a mean-field microkinetic model on optB88-vdW//rev-vdW-DF2 (worse than guessing on published processes) run on thermal ALD of Ir on Ir(111) from Ir(hfac)(CO)2, then O2, then NH3, doses: 10 Pa for 2 s then 100 Pa for 10 s then 100 Pa for 10 s, with 5 s purges, hfac: hexafluoroacetylacetonate (remark: this model missed its lab check; the model has no sink for the precursor's carbon, so any that stays limits growth; no growth of Ir, with solid C favoured; that may be false, as this functional puts deposition too far uphill) finished: net growth per cycle of iridium at a deposition temperature of 100 °C = 0.00 atoms/nm²